We ran r²SCAN+U+rVV10 on MnSbF<sub>2</sub> (R-3m, rhombohedral) and found that its average Mn Bader charge is 1.63 e, its average Sb Bader charge is 0.04 e and its average F Bader charge is -0.84 e.
We ran r²SCAN+rVV10 on AuGeTe<sub>3</sub> (C2/m, monoclinic) and found that its average Au Bader charge is -0.22 e, its average Ge Bader charge is 0.37 e and its average Te Bader charge is -0.05 e.
When GaCu<sub>2</sub>Sc<sub>3</sub> (P-3m1, trigonal) is calculated with DFT-r2SCAN, the average Sc Bader charge is 1.48 e, the average Cu Bader charge is -1.41 e and the average Ga Bader charge is -1.62 e.
When Ca<sub>7</sub>Si<sub>3</sub>N<sub>2</sub> (P2/m, monoclinic) is calculated with DFT-r2SCAN, the average Ca Bader charge is 1.35 e, the average Si Bader charge is -1.80 e and the average N Bader charge is -2.04 e.
We ran r²SCAN+rVV10 on Bi<sub>3</sub>La<sub>8</sub>Sb<sub>3</sub> (C2, monoclinic) and found that its average La Bader charge is 1.30 e, its average Bi Bader charge is -1.67 e and its average Sb Bader charge is -1.79 e.
We ran DFT-r2SCAN on Au4BiSb3 (Pm-3m) and found that its average Au Bader charge is -0.57 e, its average Bi Bader charge is 0.67 e and its average Sb Bader charge is 0.53 e.
When CrGdTeO<sub>6</sub> (P-31c, trigonal) is calculated with r²SCAN+U, the average Gd Bader charge is 2.30 e, the average Cr Bader charge is 1.89 e, the average Te Bader charge is 3.43 e and the average O Bader charge is -1.27 e.
When Zn<sub>2</sub>Sr<sub>2</sub>Ba (C2/m, monoclinic) is calculated with DFT-r2SCAN, the average Ba Bader charge is 0.93 e, the average Sr Bader charge is 0.72 e and the average Zn Bader charge is -1.18 e.
We ran DFT-r2SCAN on Ag3Ga3Sn (P63/mmc) and found that its average Ag Bader charge is -0.21 e, its average Ga Bader charge is 0.08 e and its average Sn Bader charge is 0.38 e.
When Y2FeAl8 (P4/mmm) is calculated with DFT-r2SCAN, the average Y Bader charge is 1.29 e, the average Fe Bader charge is -3.40 e and the average Al Bader charge is 0.10 e.
When NbTiGe (I4/mmm, tetragonal) is calculated with DFT-r2SCAN, the average Ti Bader charge is 1.28 e, the average Nb Bader charge is 0.34 e and the average Ge Bader charge is -1.62 e.
We ran DFT-r2SCAN on GaPd<sub>14</sub>Rh (Amm2, orthorhombic) and found that its average Rh Bader charge is 0.00 e, its average Pd Bader charge is -0.05 e and its average Ga Bader charge is 0.72 e.
We ran DFT-r2SCAN on TbRh3B2 (P6/mmm) and found that its average Tb Bader charge is 1.63 e, its average Rh Bader charge is -0.48 e and its average B Bader charge is -0.10 e.
When Rb2IrBrCl5 (I4mm) is calculated with r²SCAN+rVV10, the average Rb Bader charge is 0.87 e, the average Ir Bader charge is 1.16 e, the average Br Bader charge is -0.38 e and the average Cl Bader charge is -0.50 e.
When Y<sub>3</sub>P<sub>2</sub>Te (P6<sub>3</sub>/mmc, hexagonal) is calculated with r²SCAN+rVV10, the average Y Bader charge is 1.78 e, the average P Bader charge is -1.98 e and the average Te Bader charge is -1.37 e.
We ran DFT-r2SCAN on Zn<sub>3</sub>Ta<sub>2</sub>Ge (P6<sub>3</sub>/mmc, hexagonal) and found that its average Ta Bader charge is 0.66 e, its average Zn Bader charge is -0.22 e and its average Ge Bader charge is -0.67 e.
We ran DFT-r2SCAN on Y2RuPt (P4/mmm) and found that its average Y Bader charge is 1.64 e, its average Ru Bader charge is -1.45 e and its average Pt Bader charge is -1.82 e.
We ran DFT-r2SCAN on Al<sub>3</sub>Pd<sub>2</sub>Ca<sub>3</sub> (Pnma, orthorhombic) and found that its average Ca Bader charge is 1.35 e, its average Pd Bader charge is -2.63 e and its average Al Bader charge is 0.40 e.
When In<sub>2</sub>Pt<sub>4</sub>HfSc (P-6m2, hexagonal) is calculated with DFT-r2SCAN, the average Sc Bader charge is 1.72 e, the average Hf Bader charge is 1.93 e, the average Pt Bader charge is -1.26 e and the average In Bader charge is 0.69 e.
We ran DFT-r2SCAN on Zn<sub>2</sub>Au<sub>5</sub>Cu<sub>5</sub> (C2/m, monoclinic) and found that its average Cu Bader charge is 0.23 e, its average Au Bader charge is -0.46 e and its average Zn Bader charge is 0.57 e.
When CdAg<sub>2</sub>P<sub>2</sub>S<sub>6</sub> (C2/c, monoclinic) is calculated with r²SCAN+rVV10, the average Ag Bader charge is 0.42 e, the average Cd Bader charge is 1.02 e, the average P Bader charge is 1.26 e and the average S Bader charge is -0.73 e.
When trigonal K<sub>2</sub>GeF<sub>6</sub> is calculated with DFT-r2SCAN, the average K Bader charge is 0.91 e, the average Ge Bader charge is 2.79 e and the average F Bader charge is -0.77 e.
We ran r²SCAN+rVV10 on Sr<sub>2</sub>P<sub>7</sub>Cl (C2/c, monoclinic) and found that its average Sr Bader charge is 1.55 e, its average P Bader charge is -0.32 e and its average Cl Bader charge is -0.84 e.
When Cs3ScPu2Te6 (C2/m) is calculated with r²SCAN+rVV10, the average Cs Bader charge is 0.75 e, the average Sc Bader charge is 1.73 e, the average Pu Bader charge is 1.62 e and the average Te Bader charge is -1.20 e.
When InYbBa<sub>3</sub>S<sub>6</sub> (R-3c, rhombohedral) is calculated with r²SCAN+rVV10, the average Ba Bader charge is 1.49 e, the average Yb Bader charge is 1.85 e, the average In Bader charge is 1.39 e and the average S Bader charge is -1.29 e.
When Cr3Sn2Se6 (C2/m) is calculated with DFT-r2SCAN, the average Cr Bader charge is 1.20 e, the average Sn Bader charge is 0.98 e and the average Se Bader charge is -0.93 e.
We ran DFT-r2SCAN on La6NiAg2 (P21/c) and found that its average La Bader charge is 0.81 e, its average Ni Bader charge is -1.54 e and its average Ag Bader charge is -1.65 e.
We ran DFT-r2SCAN on Au<sub>5</sub>Rb<sub>8</sub>Cl (I-4, tetragonal) and found that its average Rb Bader charge is 0.74 e, its average Au Bader charge is -1.01 e and its average Cl Bader charge is -0.89 e.
When SrV3O9 (C2221) is calculated with DFT-r2SCAN, the average Sr Bader charge is 1.72 e, the average V Bader charge is 2.27 e and the average O Bader charge is -0.95 e.
We ran DFT-r2SCAN on Ru<sub>5</sub>TaZr<sub>2</sub>Si<sub>2</sub> (P4/mbm, tetragonal) and found that its average Zr Bader charge is 1.74 e, its average Ta Bader charge is 1.29 e, its average Ru Bader charge is -1.17 e and its average Si Bader charge is 0.54 e.
When Pd2SnSi (P21/m) is calculated with DFT-r2SCAN, the average Pd Bader charge is -0.63 e, the average Sn Bader charge is 0.53 e and the average Si Bader charge is 0.72 e.
We ran DFT-r2SCAN on IrFeCaSi<sub>2</sub> (I-4m2, tetragonal) and found that its average Ca Bader charge is 1.39 e, its average Fe Bader charge is 0.12 e, its average Ir Bader charge is -1.95 e and its average Si Bader charge is 0.22 e.